formula	symmetry	case	functional	remark	result
L12 PtNi₃	Pm-3m	-2% biaxial strain in the (110) plane	hybrid DFT (HSE06)	doubtful: the cells may be in different spin or electronic states, so their differences needn't come from the stated change	mean atomic volume 12.2 Å3/atom
Zr2GaN	P63/mmc	on the lattice of Ti2GaN	DFT (PBEsol)	-	e-ph resistivity at room temperature (I ∥ ab) 18.91 uOhm cm; ρ_c (phonon-limited, 300 K) 17.13 uOhm cm; dimensionless electron–phonon coupling λ_el-ph 0.283; electronic mean free path ℓ at room temperature 10.04 nm
BeZnS₂	P-4m2	+1.5% uniaxial strain along [001]	LAK	-	E_strained − E_unstrained 0.880 meV/atom; uniaxial stress (tension positive) 1.424 GPa
TiMo2SiC4	P3m1	-	DFT (LDA)	-	DOS within ~0.2 eV of E_F 0.259 states/eV per atom